{"formula": "vacancy-compensated Al-doped HfO₂ (monoclinic, P21/c) with 12.5% Al on cation sites and 3.12% vacancies on O sites", "case": "clamped to the polar phase's (001) plane at -2% biaxial strain, in its own lowest orientation, one quasi-random Hf28Al4O62 cell", "xc": "DFT-PBEsol", "remark": "not checked against measurements", "shortest edge of the pseudocubic cell [Å]": 4.877, "middle edge of the pseudocubic cell [Å]": 5.139, "longest edge of the pseudocubic cell [Å]": 5.260}
{"formula": "Ca-substituted polar orthorhombic Hf₀.₅Zr₀.₅O₂ with Ca on 3.12% of cation sites and 1.56% of the O sites vacant to compensate it", "case": "clamped to the polar phase's (111) plane at +2% biaxial strain, in its own lowest orientation, one quasi-random Zr16Hf15CaO63 cell", "xc": "DFT (LDA)", "remark": "not checked against measurements", "shortest edge of the pseudocubic cell [Å]": 5.046, "middle edge of the pseudocubic cell [Å]": 5.063, "longest edge of the pseudocubic cell [Å]": 5.238}
{"formula": "polar o-ZrO₂ with 6.25% of the cations replaced by Si", "case": "clamped to the polar phase's (111) plane at 0% biaxial strain, in its own lowest orientation, one quasi-random Zr30Si2O64 cell", "xc": "DFT (LDA)", "remark": "not checked against measurements", "shortest edge of the pseudocubic cell [Å]": 5.004, "middle edge of the pseudocubic cell [Å]": 5.004, "longest edge of the pseudocubic cell [Å]": 5.225}
{"formula": "orthorhombic Pbcn HfO₂", "case": "clamped to the polar phase's (111) plane at +3% biaxial strain, in its own lowest orientation", "xc": "DFT (r2SCAN)", "remark": "not checked against measurements", "shortest edge of the pseudocubic cell [Å]": 5.010, "middle edge of the pseudocubic cell [Å]": 5.222, "longest edge of the pseudocubic cell [Å]": 5.591}